Computed values

[SevenNet-0 (machine-learned potential)] α-CsCl (Pm-3m), neutral O in an interstitial position (O(i)), supercell size: 32 atoms, chemical potential limit: Cs-rich: ΔEf = 0.97 eV
[MS2] C3 Si1 (P-4m2), neutral antisite Si on the C sublattice (Si(C)) (next to 2 C and 2 Si), in-plane strain: +1% biaxial, plane: (001), cell size: 32 atoms, μ_Si at the Si-rich limit (remark: doubtful: it includes the strain energy of another functional's geometry): ΔEf = 3.67 eV
[PBEsol+D3(BJ)] In1 S1 (P-6m2), neutral antisite S on the In sublattice (S(In)) (site 1 of 2), supercell size: 32 atoms, chemical potential limit: In-rich (remark: doubtful: it includes the strain energy of another functional's geometry): ΔEf = 3.67 eV
[PBEsol] CuAu-ordered GaAlN2 (P-4m2), neutral N vacancy (V(N)), relative to the pure elements, supercell of 32 atoms: ΔEf = 4.77 eV
[PBE] Al1 La1 O3 (I4/mcm), neutral O vacancy (V(O)) (site 1 of 2), relative to the pure elements, supercell of 40 atoms: ΔEf = 6.15 eV
[PBEsol] C2 Hf1 Si1 (P3m1), neutral antisite Si on the Hf sublattice (Si(Hf)) (site 2 of 3), relative to the pure elements, supercell of 36 atoms: ΔEf = 0.43 eV
[r2SCAN] IrPtNi2Si4 (Pm), neutral Ni-on-Pt antisite, 32-atom cell, from the pure elements (remark: doubtful: it includes the strain energy of another functional's geometry): ΔEf = 0.48 eV
[PBE] Mo2 Se3 Te5 W2 (P3m1), neutral Te vacancy (V(Te)) (site 5 of 5), relative to the pure elements, supercell of 36 atoms (remark: doubtful: it includes the strain energy of another functional's geometry): ΔEf = 1.93 eV
[LDA] orthorhombic MgSiN2 (Pna21), neutral interstitial Mg (Mg(i)), relative to the pure elements, supercell of 32 atoms (remark: doubtful: it includes the strain energy of another functional's geometry): ΔEf = 7.08 eV
[PBE] Nb1 W2 (I4/mmm), neutral W vacancy (V(W)), supercell size: 27 atoms, chemical potential limit: W-rich (remark: doubtful): ΔEf = 3.82 eV
[PET-OMat-S (machine-learned potential)] RuPdSi4 (R-3m), neutral Si vacancy (10-fold site), 24-atom cell, from the pure elements: ΔEf = 1.28 eV
[LDA] C1 Hf1 N1 Ta1 (R3m), neutral Ta vacancy (V(Ta)), relative to the pure elements, supercell of 28 atoms: ΔEf = 3.28 eV
[SevenNet-0 (machine-learned potential)] CsOs2O6 (Fd-3m), neutral Cs vacancy, 36-atom cell, from the pure elements: ΔEf = 3.18 eV
[SevenNet-0 (machine-learned potential)] H4 Nb1 Ti1 (R-3m), neutral Ti vacancy (V(Ti)), relative to the pure elements, supercell of 24 atoms: ΔEf = 2.08 eV
[r2SCAN] Mg1 O4 Zn3 (Amm2), neutral antisite Mg on the Zn sublattice (Mg(Zn)) (site 1 of 2), relative to the pure elements, supercell of 32 atoms: ΔEf = -2.50 eV
[revTPSS] β-BeO, neutral O vacancy (V(O)), supercell size: 32 atoms, chemical potential limit: Be-rich (remark: doubtful: it includes the strain energy of another functional's geometry): ΔEf = 1.78 eV
[PW91] Al1 In1 N2 (I-42d), neutral antisite Al on the In sublattice (Al(In)), relative to the pure elements, supercell of 32 atoms (remark: doubtful: it includes the strain energy of another functional's geometry): ΔEf = -2.78 eV
[PET-OMat-S (machine-learned potential)] In5 P4 Sb1 (Cm), neutral interstitial In (In(i)), relative to the pure elements, supercell of 30 atoms: ΔEf = 1.98 eV
[PBE] As4 Mg4 Rb1 Sc1 (P2/m), neutral antisite Sc on the Mg sublattice (Sc(Mg)) (7-fold site), relative to the pure elements, supercell of 30 atoms (remark: doubtful: it includes the strain energy of another functional's geometry): ΔEf = -0.44 eV
[PBE] As4 Ba1 In4 Sr1 (P-3m1), neutral As vacancy (V(As)) (site 2 of 2), relative to the pure elements, supercell of 30 atoms (remark: doubtful): ΔEf = 2.32 eV
[PET-OMAD-S (machine-learned potential)] Ba6 Na1 Sc1 (P-6m2), neutral interstitial Sc (Sc(i)), relative to the pure elements, supercell of 24 atoms: ΔEf = 1.40 eV
[PBE] Al1 In1 O3 (R3m), neutral interstitial Al (Al(i)), relative to the pure elements, supercell of 35 atoms (remark: doubtful): ΔEf = 2.85 eV
[r2SCAN] Cd1 Na1 Sb1 (Pnma), neutral Na vacancy (V(Na)), relative to the pure elements, supercell of 24 atoms: ΔEf = 1.57 eV
[PET-OMat-S (machine-learned potential)] Al5 Cu1 Ni4 (P4/m), neutral Ni vacancy (V(Ni)), relative to the pure elements, supercell of 30 atoms: ΔEf = 1.04 eV